the study of doping limits (r²SCAN+rVV10, against HSE06's band edges) run on ordered SiSe0.25S1.75 (space group C2) finished: Fermi-level limit for hole doping, measured upward from the top of the valence band = -0.74 eV, n-type dopability limit below the conduction-band minimum (CBM) = -0.71 eV, higher of the two doping limits, each measured into the gap from its band edge = -0.71 eV
the study of doping limits (r²SCAN, against HSE06's band edges) run on Hf2N2Te (space group C2/c) finished: Fermi-level limit for hole doping, measured upward from the top of the valence band = -0.44 eV, n-type dopability limit below the conduction-band minimum (CBM) = -0.07 eV